compound; space group; theory; result
InGa; P21/m; r2SCAN meta-GGA; "mean Bader basin volume (In) 24.2 Å³; mean Bader basin volume (Ga) 20.7 Å³"
CaLaAu3; Cmcm; r2SCAN meta-GGA; "mean Bader basin volume (Ca) 14.3 Å³; mean Bader basin volume (La) 22.2 Å³; mean Bader basin volume (Au) 29.1 Å³"
orthorhombic Pd3CuGa2; Ibam, #72; r2SCAN meta-GGA; "mean Bader basin volume (Pd) 17.1 Å³; mean Bader basin volume (Cu) 11.9 Å³; mean Bader basin volume (Ga) 12.1 Å³"
VMn2Ni9; P4/mmm; r2SCAN meta-GGA; "mean Bader basin volume (V) 9.0 Å³; mean Bader basin volume (Mn) 10.1 Å³; mean Bader basin volume (Ni) 11.6 Å³"
monoclinic La6Ti2O5S8; P21/m, #11; r2SCAN meta-GGA; "mean Bader basin volume (La) 19.9 Å³; mean Bader basin volume (Ti) 7.5 Å³; mean Bader basin volume (O) 13.2 Å³; mean Bader basin volume (S) 27.3 Å³"
hexagonal La3Pt2ZnIn3; P-62m, #189; r2SCAN meta-GGA; "mean Bader basin volume (La) 22.2 Å³; mean Bader basin volume (Pt) 28.6 Å³; mean Bader basin volume (Zn) 19.4 Å³; mean Bader basin volume (In) 24.8 Å³"
tetragonal Cs3Pb2Cl7; I4/mmm, #139; r2SCAN+rVV10; "mean Bader basin volume (Cs) 41.6 Å³; mean Bader basin volume (Pb) 22.6 Å³; mean Bader basin volume (Cl) 36.4 Å³"
trigonal CaYIn; P3m1, #156; r2SCAN meta-GGA; "mean Bader basin volume (Ca) 16.3 Å³; mean Bader basin volume (Y) 21.8 Å³; mean Bader basin volume (In) 50.4 Å³"